Simulation summary

Task: estimate the rev-vdW-DF2 result for silicon diselenide (SiSe2) (Pa-3).
Answer: density 5.201 g/cm³, average nearest-neighbor distance 2.536 angstrom, a-axis length 6.194 angstrom and shortest Si–X distance (X any atom) 2.536 angstrom
When SiSe2 (Ibam) is measured, the density is 3.65 g/cm³.

Q: What does MEAM (force field) give for NiCo3Fe (R3m)?
A: The arithmetic mean of the Voigt and Reuss shear moduli is 80.61 GPa, the Young's modulus (Voigt–Reuss–Hill average) is 212.9 GPa, the elastic constant C11 is 319.6 GPa, the elastic constant C12 is 142.9 GPa, the elastic constant C13 is 129.7 GPa and the elastic constant C33 is 339.1 GPa.

Q: What does optB86b-vdW give for Co3RhFe4 (P4/mmm) (pressure: 6 GPa)?
A: The net magnetic moment μ is 2.1 μB/atom.

Q: What does PBEsol give for HfZr3O8 (I-42m)?
A: The low-frequency dielectric constant is 52.

Q: What does LDA give for ordered GeSe0.5Te0.5 (P4/mmm) (pressure: 1 GPa)?
A: The wavenumber of the lowest-lying optical phonon at the Brillouin zone centre (negative if imaginary) is -106.4 cm⁻¹.

Task: estimate the PBE result for defect chalcopyrite mercury gallium selenide.
Answer: hole effective mass (harmonic mean over directions) 0.235 m0

Task: estimate the PBE0 result for TaBiCa2O6 (P21/c).
Answer: calculated band gap 1.6 eV

Task: estimate the PBE result for ZnMnNa2As2 (P-4m2).
Answer: density 4.256 g/cm³, average nearest-neighbor distance 2.748 angstrom, a-axis length 4.162 angstrom, unit-cell parameter c 7.121 angstrom and average distance from the As site to its 4 nearest neighbors 2.583 angstrom

Task: estimate the PBE result for AlIn2PSb2 (Cm) (+0.8% (001) biaxial strain).
Answer: volume per atom 31 A^3/atom

Task: estimate the r²SCAN result for NbTa3ZrHfC6 (Cm) (uniaxial strain ε = +2.25% along [001]).
Answer: a-axis length 13.92 angstrom, lattice parameter b 3.187 angstrom, unit-cell parameter c 6.564 angstrom, density 11.47 g/cm³, average nearest-neighbor distance 2.230 angstrom and shortest Nb–neighbor distance in the first coordination shell 2.224 angstrom

Task: estimate the PBEsol result for tin (Sn) (Ia-3).
Answer: D(E) averaged from about 0.2 eV below to about 0.2 eV above EF 0.323 states/eV per atom

Q: What does PET-OMat-S (machine-learned potential) give for an atomically thin sheet of zinc indium sulfide (ZnIn2S4) (+1.5% uniaxial strain along the shortest lattice vector)?
A: The E(ε) − E(0) is 0.873 meV atom⁻¹ and the 2D uniaxial stress σ (positive in tension) is 1.089 N/m.

Q: What does PBE give for Hf3Si3N8 (P-6) (remark: without LO-TO splitting)?
A: The highest optical phonon frequency at Γ is 942 cm⁻¹.

Q: What does LDA give for Mg2PbI6 (R3m)?
A: The hole effective mass (harmonic mean over directions) is 1.194 m0.

Q: What does SevenNet-0 (machine-learned potential) give for ZrTi2O6 (Immm)?
A: The formation energy per atom is -3.0 eV/atom.

Q: What does PBEsol give for Rb2N2O3Se2S (Pm) (-0.8% biaxial strain in the (001) plane)?
A: The longest N bond length in the first coordination shell is 1.250 angstrom and the strain component in the direction normal to (001) is 0.324 %.

Q: What does Stillinger-Weber (force field) give for an atomically thin sheet of tungsten disulfide (WS2)?
A: The wavenumber of the lowest-lying optical phonon at the Brillouin zone centre (negative if imaginary) is 276.8 cm⁻¹.

Q: What does GFN1-xTB (tight binding) give for Ga2Al3P4As (R3m)?
A: The elastic constant C44 is 32.00 GPa, the ν_VRH is 0.269, the theoretical Vickers hardness (Hv, empirical model) is 5.545 GPa, the longitudinal wave speed cL in a polycrystal is 6.046 km/s, the S-wave velocity of the polycrystalline material is 3.401 km/s and the elastic-constant Debye temperature TD is 402.5 K.

Task: estimate the PBE result for ordered Si0.5Ge0.5 (Pmma) (uniaxial strain ε = -1.6% along [001]).
Answer: volume per atom 22 A^3/atom

Task: estimate the mBJ result for ZnSiN2 (R3m).
Answer: CBM effective mass 0.29 m0

Task: estimate the PBEsol result for HfVN2 (P4/mmm) (remark: doubtful).
Answer: spin polarisation near the Fermi level 26.09 % and largest atomic spin magnetic moment 0.536 Bohr magnetons

Task: estimate the PBEsol result for ordered Ga0.5Al0.5As (R3m) (-0.8% (0001) biaxial strain).
Answer: volume per atom 23 A^3/atom

Q: What does PBE give for GaSc2YN4 (R3m)?
A: The bulk modulus B is 184 GPa.

Task: estimate the MACE-MPA-0+D3(BJ) (machine-learned potential) result for HfZrS3Se (P3m1) (+1% uniaxial strain along [0001]).
Answer: E(ε) − E(0) 0.290 meV atom⁻¹ and uniaxial stress (tension positive) 0.383 GPa

Task: estimate the PBEsol result for Ni2PtIrSi4 (Pm) (uniaxial strain ε = -1% along [001]).
Answer: volume per atom 13 A^3/atom

Task: estimate the PBEsol result for O3-sodium cobalt oxide (R-3m) (uniaxial strain ε = -4.5% along [0001]).
Answer: wavenumber of the lowest-lying optical phonon at the Brillouin zone centre (negative if imaginary) 226.5 cm⁻¹

Q: What does SCAN give for Zr2CN (C2/c) (remark: doubtful: it includes the strain energy of another functional's geometry)?
A: The formation energy per atom is -1.6 eV/atom.

Task: estimate the r²SCAN result for Ag2Bi2S3Te3 (Cm) (remark: doubtful: the gap is so narrow that the bands may be crossed or inverted).
Answer: calculated direct gap Eg,dir 0.376 eV

Q: What does WC give for Cu3Pd (Pm-3m) (at the lattice parameters of PdAu3)?
A: The D(E) averaged from about 0.2 eV below to about 0.2 eV above EF is 0.416 states/eV per atom and the average Fermi velocity is 6.682 10⁵ m/s.

Task: estimate the PBEsol result for TaHfN2 (P-6m2).
Answer: volume per atom 11 A^3/atom

Task: estimate the LAK result for Sn2Cu2La (P4/nmm) (remark: doubtful: the k-mesh, or the interpolation on it, may be too coarse).
Answer: D(E) averaged from about 0.2 eV below to about 0.2 eV above EF 0.310 states/eV per atom

Task: estimate the revPBE result for anatase hafnium oxide (I41/amd) (remark: doubtful: it includes the strain energy of another functional's geometry).
Answer: formation energy per atom -3.3 eV/atom
Measurements on HfO2 (phase not stated) find a formation enthalpy of -1120 kJ/mol (298 K).